HfOS (space group P2_13) by HSE06 → calculated VBM–CBM gap 3.99 eV
YPd2Bi (space group Fm-3m), compare: mixture by PBE against the same mixture → ΔE_PBE vs. competing-phase mixture 74 meV/atom